Formula	Space group	Method	Result
Cr3S4-type FeTi2S4	C2/m	r2SCAN	plasma frequency 2.10 eV; root-mean-square Fermi velocity 2.70 ×10⁵ m/s; product of resistivity and mean free path 32.5 ×10⁻¹⁶ Ω m²; minimum plasma frequency 1.55 eV; largest principal value of ωp 2.44 eV; ρ × λ (best axis) 25.3 ×10⁻¹⁶ Ω m²
Ga16Ni7Ti6	Fm-3m	r2SCAN	plasma frequency 2.00 eV; root-mean-square Fermi velocity 2.60 ×10⁵ m/s; product of resistivity and mean free path 36.1 ×10⁻¹⁶ Ω m²
GeS2Sn	Pmm2	r2SCAN	plasma frequency 0.75 eV; root-mean-square Fermi velocity 4.91 ×10⁵ m/s; product of resistivity and mean free path 435 ×10⁻¹⁶ Ω m²; minimum plasma frequency 0.65 eV; largest principal value of ωp 0.89 eV; ρ × λ (best axis) 336 ×10⁻¹⁶ Ω m²
Ag4AlSr2Zn3	P-4m2	r2SCAN	plasma frequency 5.00 eV; root-mean-square Fermi velocity 6.99 ×10⁵ m/s; product of resistivity and mean free path 14.7 ×10⁻¹⁶ Ω m²; minimum plasma frequency 4.17 eV; largest principal value of ωp 5.37 eV; ρ × λ (best axis) 12.4 ×10⁻¹⁶ Ω m²
Ca2Ga4Mg3	Cmce	r2SCAN	plasma frequency 3.63 eV; root-mean-square Fermi velocity 5.39 ×10⁵ m/s; product of resistivity and mean free path 21.7 ×10⁻¹⁶ Ω m²; minimum plasma frequency 2.68 eV; largest principal value of ωp 4.69 eV; ρ × λ (best axis) 14.6 ×10⁻¹⁶ Ω m²
Al2Hf6Rh	P-62m	r2SCAN	plasma frequency 3.72 eV; root-mean-square Fermi velocity 3.52 ×10⁵ m/s; product of resistivity and mean free path 13.8 ×10⁻¹⁶ Ω m²; minimum plasma frequency 2.19 eV; largest principal value of ωp 5.64 eV; ρ × λ (best axis) 6.84 ×10⁻¹⁶ Ω m²
ScMn4Al8	I4/mmm	r2SCAN	plasma frequency 2.66 eV; root-mean-square Fermi velocity 3.77 ×10⁵ m/s; product of resistivity and mean free path 27.6 ×10⁻¹⁶ Ω m²; minimum plasma frequency 2.29 eV; largest principal value of ωp 3.27 eV; ρ × λ (best axis) 17.9 ×10⁻¹⁶ Ω m²
Zr9Mo4Ni	P63/mmc	r2SCAN	plasma frequency 1.91 eV; root-mean-square Fermi velocity 1.72 ×10⁵ m/s; product of resistivity and mean free path 26.3 ×10⁻¹⁶ Ω m²; minimum plasma frequency 1.79 eV; largest principal value of ωp 2.13 eV; ρ × λ (best axis) 22.0 ×10⁻¹⁶ Ω m²
Ag9Al2Sn	P4/mmm	r2SCAN	plasma frequency 7.21 eV; root-mean-square Fermi velocity 10.9 ×10⁵ m/s; product of resistivity and mean free path 10.8 ×10⁻¹⁶ Ω m²; minimum plasma frequency 6.79 eV; largest principal value of ωp 7.42 eV; ρ × λ (best axis) 10.2 ×10⁻¹⁶ Ω m²
Ge3La3Si	Imm2	r2SCAN	plasma frequency 2.77 eV; root-mean-square Fermi velocity 3.92 ×10⁵ m/s; product of resistivity and mean free path 28.0 ×10⁻¹⁶ Ω m²; minimum plasma frequency 2.10 eV; largest principal value of ωp 3.66 eV; ρ × λ (best axis) 15.7 ×10⁻¹⁶ Ω m²
AuTi2Zn6	Cmmm	r2SCAN	plasma frequency 2.91 eV; root-mean-square Fermi velocity 3.34 ×10⁵ m/s; product of resistivity and mean free path 21.7 ×10⁻¹⁶ Ω m²; minimum plasma frequency 2.15 eV; largest principal value of ωp 3.34 eV; ρ × λ (best axis) 15.7 ×10⁻¹⁶ Ω m²
Ba2PdGe3	Fmmm	r2SCAN	plasma frequency 2.49 eV; root-mean-square Fermi velocity 3.47 ×10⁵ m/s; product of resistivity and mean free path 33.3 ×10⁻¹⁶ Ω m²; minimum plasma frequency 1.46 eV; largest principal value of ωp 2.95 eV; ρ × λ (best axis) 24.8 ×10⁻¹⁶ Ω m²
B2Nb2Ru	Immm	r2SCAN	plasma frequency 4.75 eV; root-mean-square Fermi velocity 4.56 ×10⁵ m/s; product of resistivity and mean free path 10.7 ×10⁻¹⁶ Ω m²; minimum plasma frequency 4.25 eV; largest principal value of ωp 5.26 eV; ρ × λ (best axis) 8.66 ×10⁻¹⁶ Ω m²
Fe3NW3	Fd-3m	r2SCAN	plasma frequency 1.98 eV; root-mean-square Fermi velocity 1.52 ×10⁵ m/s; product of resistivity and mean free path 21.5 ×10⁻¹⁶ Ω m²; spin polarization P of the electric current 6 %
AuLa7Pt4	Cm	r2SCAN	plasma frequency 2.23 eV; root-mean-square Fermi velocity 2.76 ×10⁵ m/s; product of resistivity and mean free path 29.3 ×10⁻¹⁶ Ω m²; minimum plasma frequency 2.03 eV; largest principal value of ωp 2.43 eV; ρ × λ (best axis) 25.5 ×10⁻¹⁶ Ω m²
Nd5Sb3	P6_3/mcm	r2SCAN+rVV10	plasma frequency 2.78 eV; root-mean-square Fermi velocity 3.27 ×10⁵ m/s; product of resistivity and mean free path 22.4 ×10⁻¹⁶ Ω m²; minimum plasma frequency 2.12 eV; largest principal value of ωp 3.77 eV; ρ × λ (best axis) 12.9 ×10⁻¹⁶ Ω m²
DyNiSi2	Cmcm	r2SCAN	plasma frequency 4.71 eV; root-mean-square Fermi velocity 6.35 ×10⁵ m/s; product of resistivity and mean free path 15.0 ×10⁻¹⁶ Ω m²; minimum plasma frequency 3.80 eV; largest principal value of ωp 5.15 eV; ρ × λ (best axis) 13.0 ×10⁻¹⁶ Ω m²
Zr3Rh2PdIn2Al	Amm2	r2SCAN	plasma frequency 2.80 eV; root-mean-square Fermi velocity 3.40 ×10⁵ m/s; product of resistivity and mean free path 25.6 ×10⁻¹⁶ Ω m²; minimum plasma frequency 1.50 eV; largest principal value of ωp 4.34 eV; ρ × λ (best axis) 12.2 ×10⁻¹⁶ Ω m²
TaW	Cmmm	r2SCAN	plasma frequency 7.77 eV; root-mean-square Fermi velocity 7.15 ×10⁵ m/s; product of resistivity and mean free path 6.45 ×10⁻¹⁶ Ω m²; minimum plasma frequency 7.70 eV; largest principal value of ωp 7.87 eV; ρ × λ (best axis) 6.16 ×10⁻¹⁶ Ω m²
Ag2FeLa6	P2_1/c	r2SCAN	plasma frequency 1.92 eV; root-mean-square Fermi velocity 2.07 ×10⁵ m/s; product of resistivity and mean free path 29.8 ×10⁻¹⁶ Ω m²; minimum plasma frequency 1.80 eV; largest principal value of ωp 2.01 eV; ρ × λ (best axis) 27.8 ×10⁻¹⁶ Ω m²
InSb2Te	C2/m	r2SCAN+rVV10	plasma frequency 5.34 eV; root-mean-square Fermi velocity 9.54 ×10⁵ m/s; product of resistivity and mean free path 18.4 ×10⁻¹⁶ Ω m²; minimum plasma frequency 3.74 eV; largest principal value of ωp 7.43 eV; ρ × λ (best axis) 11.0 ×10⁻¹⁶ Ω m²
AgIn3Zr5	P6_3/mcm	r2SCAN	plasma frequency 2.82 eV; root-mean-square Fermi velocity 2.65 ×10⁵ m/s; product of resistivity and mean free path 18.4 ×10⁻¹⁶ Ω m²; minimum plasma frequency 2.09 eV; largest principal value of ωp 3.88 eV; ρ × λ (best axis) 9.99 ×10⁻¹⁶ Ω m²
AsIrO4	I4_1md	r2SCAN	plasma frequency 1.52 eV; root-mean-square Fermi velocity 1.82 ×10⁵ m/s; product of resistivity and mean free path 52.8 ×10⁻¹⁶ Ω m²; minimum plasma frequency 1.14 eV; largest principal value of ωp 1.67 eV; ρ × λ (best axis) 46.5 ×10⁻¹⁶ Ω m²
AlFe5Pt6	Cmmm	r2SCAN	plasma frequency 5.34 eV; root-mean-square Fermi velocity 5.33 ×10⁵ m/s; product of resistivity and mean free path 12.2 ×10⁻¹⁶ Ω m²; minimum plasma frequency 5.19 eV; largest principal value of ωp 5.49 eV; ρ × λ (best axis) 10.9 ×10⁻¹⁶ Ω m²
NaTcH2Cl8	C2/m	r2SCAN+rVV10	plasma frequency 0.74 eV; root-mean-square Fermi velocity 1.27 ×10⁵ m/s; product of resistivity and mean free path 127 ×10⁻¹⁶ Ω m²; minimum plasma frequency 0.16 eV; largest principal value of ωp 1.06 eV; ρ × λ (best axis) 71.1 ×10⁻¹⁶ Ω m²
CaGe2MgNi2	P-3m1	r2SCAN	plasma frequency 5.01 eV; root-mean-square Fermi velocity 6.06 ×10⁵ m/s; product of resistivity and mean free path 12.3 ×10⁻¹⁶ Ω m²; minimum plasma frequency 2.44 eV; largest principal value of ωp 5.89 eV; ρ × λ (best axis) 9.14 ×10⁻¹⁶ Ω m²
MnNTiV	I4mm	r2SCAN	plasma frequency 3.56 eV; root-mean-square Fermi velocity 3.49 ×10⁵ m/s; product of resistivity and mean free path 15.3 ×10⁻¹⁶ Ω m²; minimum plasma frequency 2.44 eV; largest principal value of ωp 4.00 eV; ρ × λ (best axis) 12.8 ×10⁻¹⁶ Ω m²
MoNb14Pt	P4/mmm	r2SCAN	plasma frequency 6.34 eV; root-mean-square Fermi velocity 5.68 ×10⁵ m/s; product of resistivity and mean free path 7.44 ×10⁻¹⁶ Ω m²; minimum plasma frequency 6.25 eV; largest principal value of ωp 6.38 eV; ρ × λ (best axis) 7.32 ×10⁻¹⁶ Ω m²
CaNiP2V	I-4m2	r2SCAN	plasma frequency 2.21 eV; root-mean-square Fermi velocity 3.13 ×10⁵ m/s; product of resistivity and mean free path 32.9 ×10⁻¹⁶ Ω m²; minimum plasma frequency 2.11 eV; largest principal value of ωp 2.26 eV; ρ × λ (best axis) 32.5 ×10⁻¹⁶ Ω m²
PdCuGa6	C2/m	r2SCAN	plasma frequency 6.51 eV; root-mean-square Fermi velocity 9.25 ×10⁵ m/s; product of resistivity and mean free path 11.3 ×10⁻¹⁶ Ω m²; minimum plasma frequency 5.78 eV; largest principal value of ωp 7.21 eV; ρ × λ (best axis) 9.56 ×10⁻¹⁶ Ω m²
Sr2AuIn5	Cmcm	r2SCAN	plasma frequency 3.25 eV; root-mean-square Fermi velocity 5.55 ×10⁵ m/s; product of resistivity and mean free path 27.9 ×10⁻¹⁶ Ω m²; minimum plasma frequency 2.74 eV; largest principal value of ωp 3.66 eV; ρ × λ (best axis) 21.5 ×10⁻¹⁶ Ω m²
VTe2	P-6m2	r2SCAN+rVV10	plasma frequency 0.85 eV; root-mean-square Fermi velocity 1.89 ×10⁵ m/s; product of resistivity and mean free path 139 ×10⁻¹⁶ Ω m²; minimum plasma frequency 0.73 eV; largest principal value of ωp 1.05 eV; ρ × λ (best axis) 119 ×10⁻¹⁶ Ω m²